rev-vdW-DF2 predicts that the surface reaction Si3H8* → SiH3SiHSiH3* + H* over MnP-structured RhSi(011), Si-terminated, axes b < a < c, with a preadsorbed F density of 10.1 per nm² (simulation cell of 1.58 nm² in the surface plane) (remark: this method missed its lab check on clean surfaces' barriers; the surface itself rearranges; the layer rearranges into a lower form than its reference; the layer has a lower arrangement that the search missed; counts from the reactant's rearranged layer; the top may be too high, as its layer is in a higher form than the reactant's; may include a further rebuilding of the surface; DFT didn't follow the whole path) has an activation barrier from the adsorbed reactant of 0.16 eV.

rev-vdW-DF2 predicts that the reaction RuOF4* → RuOF3* + F* on Ru(0001) precovered with 23.6 B per nm² (1.02 nm² cell) (remark: this method missed its lab check on clean surfaces' barriers; it may split as it lands; the layer has a lower arrangement that the search missed; the search may have missed a lower arrangement of the layer) has an activation barrier from the adsorbed reactant of 0.30 eV.

RPBE//rev-vdW-DF2 gives the surface reaction WOCl4* → WOCl3* + Cl* on silicon-terminated tetragonal WSi2(112) precovered with 3.2 N(CH3)2/nm² (simulation cell of 1.24 nm² in the surface plane) (remark: the layer rearranges into a higher form than its reference, and a lower one may exist; the reactant is unbound in this method, so this means little) an activation barrier from the adsorbed reactant of 1.03 eV.

optB88-vdW//rev-vdW-DF2 gives the reaction Si2Cl6* → 2 SiCl3* on Co/Si-terminated CoSi(100) precovered with 1.9 (Cp) per nm² (simulation cell of 1.56 nm² in the surface plane) (remark: the same calculation in rev-vdW-DF2 missed its lab check on clean surfaces' barriers; the barrier may be far too high, as the path may not begin at the reactant's lowest pose) an activation barrier from the adsorbed reactant of 1.46 eV and an energy of the transition state relative to the gas-phase reactant of -0.60 eV.

optB88-vdW//rev-vdW-DF2 predicts that CH2CHCHCCH2* → CH2CCHCCH2* + H* on Al/Cu-terminated η2-CuAl(001) (axes b < c < a) (remark: the same calculation in rev-vdW-DF2 missed its lab check) has an activation barrier from the adsorbed reactant of 1.45 eV and an energy of the transition state relative to the gas-phase reactant of -1.21 eV.

r2SCAN+rVV10//rev-vdW-DF2 predicts that the reaction CHC* → C2* + H* on Ir(100) (remark: the same calculation in rev-vdW-DF2 missed its lab check) has an activation barrier from the adsorbed reactant of 1.37 eV.

r2SCAN+rVV10//rev-vdW-DF2 gives the H abstraction step Mo((CH3)3CN)2Cl2* → Mo(CH3C(CH2)(CH3)N)((CH3)3CN)Cl2* + H* on molybdenum(110) at an O precoverage of 11.4 nm⁻² (simulation cell of 1.75 nm² in the surface plane) (remark: the same calculation in rev-vdW-DF2 missed its lab check on clean surfaces' barriers; the layer rearranges into a higher form than its reference, and a lower one may exist; it may split as it lands; the layer has a lower arrangement that the search missed; the barrier may be too high, as the path starts above the reactants' lowest state) an activation barrier from the adsorbed reactant of 1.72 eV.

optB88-vdW//rev-vdW-DF2 predicts that the reaction Ti(CH3)2Cp2* → Ti(CH3)2(Cp)* + (Cp)* on Si-terminated C54-TiSi2(111) precovered with 5.5 I per nm² (simulation cell of 1.82 nm² in the surface plane) (remark: the same calculation in rev-vdW-DF2 missed its lab check on clean surfaces' barriers; the surface itself rearranges; DFT didn't follow the whole path) has an activation barrier from the adsorbed reactant of 1.42 eV.

r2SCAN+rVV10//rev-vdW-DF2 predicts that the reaction Rh(acac)(CO)2* → Rh(CH3C(O)CHC(CH2)O)(CO)2* + H* on Rh(211) precovered with 1.7 acac per nm² (1.78 nm² cell, acac: acetylacetonate) (remark: the same calculation in rev-vdW-DF2 missed its lab check on clean surfaces' barriers; the slab's lower magnetic state isn't used) has an activation barrier from the adsorbed reactant of 0.90 eV.

RPBE//rev-vdW-DF2 gives SiH3N(CH3)2* → SiH2N(CH3)2* + H* on Cl-precovered, Si-terminated Mo3Si(110) (8.9 Cl/nm²) (simulation cell of 1.35 nm² in the surface plane) (remark: the layer rearranges into a higher form than its reference, and a lower one may exist; the reactant is unbound in this method, so this means little) an activation barrier from the adsorbed reactant of 2.87 eV.

optB88-vdW//rev-vdW-DF2 gives SiH4(ads) → SiH3(ads) + H(ads) on Si-terminated IrSi(011), axes b < a < c, at an Cl precoverage of 8.9 nm⁻² (simulation cell of 1.57 nm² in the surface plane) (remark: the same calculation in rev-vdW-DF2 missed its lab check on clean surfaces' barriers) an activation barrier from the adsorbed reactant of 0.56 eV and a reverse activation barrier from the separately adsorbed products of 1.68 eV.

rev-vdW-DF2 predicts that the SiH3N(CH3)2* → SiH2N(CH3)2* + H* step on Si-terminated CoSi2(111) at a PF3 precoverage of 1.8 nm⁻² (simulation cell of 1.12 nm² in the surface plane) (remark: this method missed its lab check on clean surfaces' barriers) has an activation barrier from the adsorbed reactant of 0.46 eV.

rev-vdW-DF2 gives the dissociation of adsorbed RuCl2 into adsorbed RuCl and Cl on the Al/Ru-terminated RuAl(110) surface (remark: this method missed its lab check; the barrier may be too low, as DFT didn't follow the whole path) an activation barrier from the adsorbed reactant of 0.41 eV.

RPBE//rev-vdW-DF2 predicts that the reaction Sc(acac)3* → Sc(CH3C(O)CHC(CH2)O)(acac)2* + H* on Al/Sc-terminated Al3Sc(111) precovered with 1.5 acac per nm² (2.03 nm² cell, acac: acetylacetonate) (remark: the barrier may be too high, as the path starts above the reactants' lowest state; the layer rearranges into a higher form than its reference, and a lower one may exist; the reactant is unbound in this method, so this means little) has an activation barrier from the adsorbed reactant of 1.19 eV.

rev-vdW-DF2 predicts that the reaction cyclo[CH2CH2CH2CHCH2CH2CHCH]* → cod* + H* on Al/Cu-terminated θ-CuAl2(101) (cod: 1,5-cyclooctadiene) (remark: this method missed its lab check; the barrier may be too low, as DFT didn't follow the whole path) has an activation barrier from the adsorbed reactant of 1.35 eV.

r2SCAN+rVV10//rev-vdW-DF2 gives the elementary step PtO(cod)(ads) → PtO(ads) + cod(ads) on Pt(111) (cod: 1,5-cyclooctadiene) (remark: the same calculation in rev-vdW-DF2 missed its lab check; a much lower path may exist; DFT didn't follow the whole path) an activation barrier from the adsorbed reactant of 1.78 eV.

rev-vdW-DF2 predicts that the SiHCl3* → SiCl3* + H* step on Si-terminated TaSi2(10-12) at a CH3O precoverage of 7.9 nm⁻² (simulation cell of 1.53 nm² in the surface plane) (remark: this method missed its lab check on clean surfaces' barriers; the surface itself rearranges; the layer rearranges into a lower form than its reference; an adsorbed state may be short-lived; the layer has a lower arrangement that the search missed; counts from the reactant's rearranged layer; the search may have missed a lower arrangement of the layer; may include a further rebuilding of the surface; the barrier may be too low, as DFT didn't follow the whole path) has an activation barrier from the adsorbed reactant of 0.58 eV.

r2SCAN+rVV10//rev-vdW-DF2 predicts that the reaction NiO(tmeda)* → NiO* + tmeda* on Ni(111) (tmeda: tetramethylethylenediamine) (remark: the same calculation in rev-vdW-DF2 missed its lab check; the saddle has no imaginary mode on a rigid slab; DFT didn't follow the whole path) has an activation barrier from the adsorbed reactant of 1.59 eV.

r2SCAN+rVV10//rev-vdW-DF2 predicts that the reaction MoO(OH)Br2* → MoOBr2* + OH* on Mo/Si-terminated tetragonal MoSi2(110) (remark: the same calculation in rev-vdW-DF2 missed its lab check) has an activation barrier from the adsorbed reactant of 0.67 eV.

rev-vdW-DF2 gives the dissociation of adsorbed CH3N to adsorbed CH2N and H on Sc/Si-terminated ScSi(010) (unit cell with c < a < b) (remark: this method missed its lab check) an activation barrier from the adsorbed reactant of 0.71 eV.

RPBE//rev-vdW-DF2 predicts that the reaction Zr(cyclo[CCHCHCHCH])Cl3* → ZrCl3* + cyclo[CCHCHCHCH]* on Si-terminated ZrSi2(021) (axes c < a < b) (remark: close to its periodic image, so may depend on the cell's size; DFT didn't follow the whole path) has an activation barrier from the adsorbed reactant of 1.00 eV.

rev-vdW-DF2 predicts that the reaction cyclo[CCCHCHCH]* → CCHCHCHC* on Al-terminated D023-ZrAl3(110) (remark: this method missed its lab check) has an activation barrier from the adsorbed reactant of 0.98 eV.

RPBE//rev-vdW-DF2 gives the reaction SiHI2* → SiI2* + H* on Si-terminated Mo5Si3(110) an activation barrier from the adsorbed reactant of 0.68 eV.

RPBE//rev-vdW-DF2 predicts that the reaction CHC* → CH* + C* on Ru/Si-terminated CsCl-type RuSi(110) precovered with 14.4 Si per nm² (simulation cell of 0.97 nm² in the surface plane) (remark: an adsorbed state may be short-lived; the surface itself rearranges) has an activation barrier from the adsorbed reactant of 1.76 eV.